First-principles data

the cleavage of the Y–O bond by aqueous F⁻ in the Y(OH)2(H2O)-OY(OH)2(H2O) cluster model of Y2O3 (3 further explicit waters, etchant at 1 mol/L, a path on which the metal first binds the new group) was studied in r²SCAN-D4/SMD//B3LYP-D4 (remark: this method missed its lab check; in ωB97M-V/SMD it lies below a neighboring minimum, so is no barrier from that side; includes the metal's uptake of water; the metal may hold too few waters; forms with a further bridge, which can be much lower, were left out), where its Gibbs energy of the second transition state relative to the separated reactants (Y-O breaks and H transfer, 25 °C) equals -55.7 kJ/mol.